DFT results

Task: estimate the r2SCAN+rVV10//rev-vdW-DF2 result for H2* dissociation to 2 H* on Cp/Mo(321) at 2.4 Cp/nm² (A = 1.67 nm²) (remark: the same calculation in rev-vdW-DF2 missed its lab check on clean surfaces' barriers; the layer has a lower arrangement that the search missed).
Answer: activation energy from the adsorbed reactant 0.12 eV, reverse activation energy relative to the separately adsorbed products 1.15 eV and transition-state energy relative to the gas-phase reactant -0.45 eV

Q: What does optB88-vdW//rev-vdW-DF2 give for the decomposition of Co(CO)3(NO)* to Co(CO)2(NO)* + CO* on CH3-covered Al/Co-terminated CoAl(110) at 4.4 CH3/nm² (A = 0.91 nm²) (remark: the same calculation in rev-vdW-DF2 missed its lab check on clean surfaces' barriers; the layer rearranges into a higher form than its reference, and a lower one may exist; the saddle has no imaginary mode on a rigid slab; further bonds break past the saddle)?
A: The activation energy from the adsorbed reactant is 0.00 eV.

Task: estimate the RPBE//rev-vdW-DF2 result for SiH3N(CH3)2* → SiH2N(CH3)2* + H* over Si-terminated NiSi2(111) in the presence of 3.5 N(CH3)2 per nm² (A = 1.15 nm²) (remark: the reactant is unbound in this method, so this means little).
Answer: activation energy from the adsorbed reactant 1.33 eV

Q: What does r2SCAN+rVV10//rev-vdW-DF2 give for bond scission in SiBr3N(CH3)2* to give N(CH3)2* and SiBr3* on ZrSi2(021) with Si termination (axis convention c < a < b) (remark: the same calculation in rev-vdW-DF2 missed its lab check; only an estimate, as no saddle converged)?
A: The activation energy from the adsorbed reactant is 1.44 eV and the transition-state energy relative to the gas-phase reactant is 0.65 eV.

Task: estimate the rev-vdW-DF2 result for N2H4(ad) → NH2NH(ad) + H(ad) on Cp/Ru(10-15) (Cp precoverage 1.8 × 10¹⁴ cm⁻²) (A = 1.69 nm²) (remark: this method missed its lab check on clean surfaces' barriers).
Answer: activation energy from the adsorbed reactant 0.64 eV and reverse activation energy relative to the separately adsorbed products 1.23 eV

Task: estimate the r2SCAN+rVV10//rev-vdW-DF2 result for the dissociation step *cyclo[CH(SiCl2)CHCHCHCH] → *C5H5 + *SiCl2 on HfSi(210) (Si-terminated, axes b < c < a) (remark: the same calculation in rev-vdW-DF2 missed its lab check).
Answer: activation energy from the adsorbed reactant 0.59 eV

Task: estimate the rev-vdW-DF2 result for the reaction Rh(hfac)(CO)2* → Rh(CO)2* + hfac* on Rh(111) precovered with 23.5 B per nm² (1.57 nm² cell, hfac: hexafluoroacetylacetonate) (remark: this method missed its lab check on clean surfaces' barriers; the surface itself rearranges; the layer has a lower arrangement that the search missed; the saddle has no imaginary mode on a rigid slab; the search may have missed a lower arrangement of the layer; DFT didn't follow the whole path; an earlier saddle may be higher).
Answer: activation energy from the adsorbed reactant 0.36 eV

Q: What does RPBE//rev-vdW-DF2 give for the reaction MoO2Cl2* → MoOCl2* + O* on Si-terminated Mo3Si(110) precovered with 5.9 I per nm² (1.35 nm² cell) (remark: the barrier may be far too high, as the path may not begin at the reactant's lowest pose; the saddle has no imaginary mode on a rigid slab; the layer rearranges into a higher form than its reference, and a lower one may exist; the reactant is unbound in this method, so this means little)?
A: The activation energy from the adsorbed reactant is 0.97 eV.

Task: estimate the rev-vdW-DF2 result for the reaction Ir(CH2CHCHCH2)(Cp)* → Ir(CH2CHCHCH2)* + (Cp)* on Ir(111) precovered with 5.6 CO per nm² (A = 1.61 nm²) (remark: this method missed its lab check on clean surfaces' barriers; the saddle is mainly another motion than the bond's breaking).
Answer: activation energy from the adsorbed reactant 0.92 eV

Q: What does RPBE//rev-vdW-DF2 give for the dissociation of adsorbed AlH(CH3)2 into adsorbed Al(CH3)2 and H on CH2CHCH2-precovered Al/Rh-terminated RhAl(110) (3.0 CH2CHCH2/nm²) (A = 1.01 nm²)?
A: The activation energy from the adsorbed reactant is 0.14 eV, the reverse activation energy relative to the separately adsorbed products is 0.32 eV and the transition-state energy relative to the gas-phase reactant is -1.10 eV.

Task: estimate the RPBE//rev-vdW-DF2 result for AlCl3* → AlCl2* + Cl* over Al-terminated RuAl(100) in the presence of 11.2 CO per nm² (A = 1.07 nm²) (remark: it may split as it lands; the saddle has no imaginary mode on a rigid slab; the layer rearranges into a higher form than its reference, and a lower one may exist; the reactant is unbound in this method, so this means little).
Answer: activation energy from the adsorbed reactant 3.93 eV

Task: estimate the r2SCAN+rVV10//rev-vdW-DF2 result for CH2NH* dissociation into CH2* and NH* on the Si/Ti-terminated Ti5Si3(0001) surface (remark: the same calculation in rev-vdW-DF2 missed its lab check; run without spin, with rev-vdW-DF2's change with spin added; the program warned about an electronic state).
Answer: activation energy from the adsorbed reactant 0.83 eV and transition-state energy relative to the gas-phase reactant -2.18 eV